| Compound | Case | Theory | Remark | Result |
|---|---|---|---|---|
| isolated slab with 5 metal-atom layers built from bulk ferroelectric Pca21 HfO₂ in the (111) orientation | polar c axis, 1×2 supercell, 1 F⁻ adsorbed on the positive surface and as many O replaced by F on the negative surface per 90 Å² cell | one-shot HSE06 on r2SCAN+rVV10 orbitals and geometries | not checked against measurements | energy of the crystal that it was cut from relative to the bulk monoclinic (P21/c) phase 71.9 meV per cation; change in ionisation energy from the bare film (from the bulk band edge, mean of both faces) 0.17 eV |
| free-standing (001) slab of tetragonal (P42/nmc) ZrO₂ with 8 cation layers | 3.6 × 3.6 × 5.2 Å cell setting, bare surfaces, lateral lattice parameters relaxed, areas from the unrelaxed slab | HSE06 on r2SCAN+rVV10 geometries | not checked against measurements | energy of the crystal that it was cut from relative to the bulk monoclinic (P21/c) phase 95.3 meV per cation |